Simulation summary

formula	symmetry	system	functional	remark	QTAIM charge of the O atom with the defect in the +1 charge state [e]	QTAIM charge of the O atom with the defect in the -1 charge state [e]
ordered AlSb0.125As0.875	F-43m	oxygen-for-antimony substitution, ordered phase of the alloy	DFT (r2SCAN)	this charge state isn't settled	-1.78	-1.82